- BCo₂Ga₂La [P4/mmm], +2.25% shear strain between [100] and [001]: DFT-PBEsol electronic DOS in a window of about ±0.2 eV centered on the Fermi energy 0.563 states/eV per atom, spin polarization P close to the Fermi level 24.94 %, largest atomic spin magnetic moment 0.646 Bohr magnetons, energy relative to the unstrained structure 2.115 meV per atom, tangential stress 2.050 GPa